Computed values

Ru(DMPD)2/HCOOH thermal ALD process for Ru on Ru(101̄1), doses: 10 Pa for 2 s then 100 Pa for 10 s, with 5 s purges, dmpd: 2,4-dimethylpentadienyl by a mean-field microkinetic model on rev-vdW-DF2 (worse than guessing on published processes) (remark: this model missed its lab check; the model has no sink for the precursor's carbon, so any that stays limits growth; self-limited growth) => net Ru GPC at 400 °C 0.67 atoms/nm²
SiO₂ (amorphous, 1.4 free OH/nm²), one impact of a neutral 35 eV Ar atom, incident along the normal, on a line that passes 0.34 Å from O 0.6 Å below the top and 1.46 Å from Si 1.2 Å below the top, slab at 0 K, depths below the host's highest atom, negative above it by r²SCAN molecular dynamics (remark: one trajectory, not a mean; a learned potential made the glass) => projectile depth after 38.3 fs 0.46 Å, projectile depth after 51.6 fs 0.87 Å, projectile depth after 92.1 fs 1.96 Å, projectile depth after 135.4 fs 2.99 Å, projectile depth after 216.9 fs 3.67 Å, projectile depth after 325.6 fs 2.78 Å
rs-AlN with 12.5 cation% Ga and 12.5 cation% Y, stress-free, one quasi-random Al36Ga6Y6N48 cell by r²SCAN+rVV10 (remark: not checked against measurements) => a-axis lattice parameter 4.201 Å
aluminum nitride, pair made of a B dopant on an Al site and a B dopant on an Al site (B_Al–B_Al), charge -1, spin 1/2, about C1 symmetry, nucleus: N with 1 B at 1.58 Å and 3 Al at 1.91 to 1.92 Å, 1.58 Å from the atom with the most spin by hybrid DFT (HSE06) (remark: this charge is never the stable one) => isotropic hyperfine parameter A_iso of ¹⁴N 13.3 MHz, ¹⁴N dipolar HFCC A_dip (A∥ = A_iso + 2A_dip) 2.03 MHz, CQ(¹⁴N) 1.40 MHz, η 0.11, spin-up minus spin-down electron count in the atom's Voronoi cell 0.046 electrons, spin-up minus spin-down s occupation in the atom's PAW sphere 0.004 electrons
polar orthorhombic (Pca21) ZrO2 with Ca on 6.25% of the cation sites and compensating vacancies on 3.12% of the O sites, clamped to the polar phase's (001) plane at 0% biaxial strain, in its own lowest orientation, one quasi-random Zr30Ca2O62 cell by r²SCAN+rVV10 (remark: the best-oriented polar phase is strongly distorted) => effective coordination of Ca atoms 6.9, average first-shell bond length of Ca 2.374 Å, effective coordination of Zr atoms 6.6, average first-shell bond length of Zr 2.144 Å, effective coordination of O atoms 3.4, average first-shell bond length of O 2.151 Å
reaction Ni(iPr-dad)2(g) + 19 O2(g) → Ni(s) + 12 CO2(g) + 4 HCN(g) + 14 H2O(g), iPr-dad: 1,4-diisopropyl-1,4-diazabutadiene by ωB97M-V with measured sublimation enthalpies (remark: this method missed its lab check) => ΔH_rxn(298 K) -76.63 eV
non-crystalline In-Zn oxide of metal composition In:Zn = 1:1, Zn atom (bonded to 4 O; 3.73 Å from the defect) at an O vacancy (charge +2; the missing O was bonded to 1 In and 2 Zn; nearest metals Zn at 2.1 Å, Zn at 2.1 Å, In at 2.5 Å, In at 3.4 Å and Zn at 3.5 Å) by HSE06 on r²SCAN geometries (remark: such values missed their lab check; a learned potential made the glass) => ⁶⁷Zn C_Q 17.3 MHz
vapor-phase ligand metathesis of NbI₅ with TiCl₄ giving NbClI₄ and TiCl₃I by r²SCAN-D4//ωB97X-D3(BJ) (remark: not checked against measurements) => 298 K enthalpy of the transition structure for elementary step 1 of 2 on the singlet PES relative to infinitely separated reactants -5.9 kJ mol⁻¹
HfBr₄(a) → HfBr₃(a) + Br(a) on HfN(100)-Hf/N by r²SCAN+rVV10//rev-vdW-DF2 (remark: the same calculation in rev-vdW-DF2 missed its lab check) => ETS − EIS, with the adsorbed reactant as initial state 0.91 eV, Ea,app (from the gas-phase reactant) -4.24 eV
ordered Hf₀.₅Zr₀.₅O₂ (Pc), pair made of an Y dopant on a Hf site and H in an interstitial position (Y_Hf–Hᵢ), polar orthorhombic phase, Hf and Zr in alternate (001) planes, charge +1, spin 1/2, about C1 symmetry, nucleus: Zr with 7 O at 2.06 to 2.24 Å, 2.16 Å from the atom with the most spin by PBEsol on HSE06 geometries => ⁹¹Zr quadrupole coupling constant CQ 31.3 MHz, spin-up minus spin-down electron count in the atom's Voronoi cell -0.013 electrons
amorphous In-Ga-Zn oxide (In:Ga:Zn = 1:1:2), In atom (with a share of the trapped electrons; neighbours O at 2.15, 2.24, 2.32 and 2.33 Å; nearest metal Zn at 2.67 Å; 1.89 Å from the defect) at an O vacancy with one H 3.7 Å away (charge -1; as H on metal; the missing O was bonded to 2 Ga and 1 Zn; the metals nearest to the vacant site are Zn at 1.4 Å, In at 1.9 Å, Zn at 2.3 Å, Ga at 3.0 Å and Zn at 3.3 Å) by DFT (r2SCAN) (remark: such values missed their lab check, which had only other elements; a learned potential made the glass; metals trap two of the electrons, and in HSE06 such forms are almost never as stable as charge +1) => ¹¹⁵In quadrupolar coupling constant C_Q -419 MHz, quadrupole asymmetry parameter η 0.40
interstitial O near the interfaces of the Si(001)/SiO₂/HfO₂ stack, 1.6 Å into the amorphous HfO2 from interface 2, the first interface of SiO2 with HfO2, bonded to 4 Hf at charge -2, Fermi level at the VBM of Si, against O2 molecules by hybrid DFT (HSE06) (remark: one site in one model; not checked against measurements) => formation energy for a defect charge of -2 -2.27 eV
NMe3 adsorbed on bare monoclinic ZrO2(-111), coverage 0.75 per nm², intact by RPBE-D3//r²SCAN+rVV10 => ΔE_ads (negative means binding) -1.27 eV
cleavage of the Si–N bond by aqueous H₂F₃⁻ in the Si(CH₂SiH₃)(OH)₂-NHSiH₃ cluster model of SiCN, 3 further explicit waters, etchant at 1 mol/L, associative path by ωB97M-V/SMD//B3LYP-D4 (remark: this method missed its lab check; in ωB97M-V/SMD it lies below a neighboring minimum, so is no barrier from that side) => free energy of the second transition state (Si–N bond breaking) relative to the isolated reactants at 25 °C -5.3 kJ mol⁻¹
non-crystalline Ga-Zn oxide of metal composition Ga:Zn = 2:1, O atom (neighbours Ga at 1.84 Å (which has 4 O), Ga at 1.87 Å (4 O), Zn at 1.93 Å (4 O)), defect-free, quenched sample 5 by HSE06 ΔSCF on r²SCAN geometries (remark: not checked against measurements; a learned potential made the glass) => EB(O 1s) − ⟨EB(O 1s, defect-free film)⟩ 0.18 eV
In-substituted perovskite CaTiO₃ (1 In_Ti + 1 H_i per 8 f.u.), lowest arrangement found, stress-free, space group P1 by r²SCAN+rVV10 (remark: not checked against measurements) => Ti-site ECoN 5.6, largest Ti displacement magnitude u_max from ideal positions 0.24 Å, average bond length dav of In 2.124 Å, min. In bond length 2.101 Å, In-site ECoN 6, largest In displacement magnitude u_max from ideal positions 0.05 Å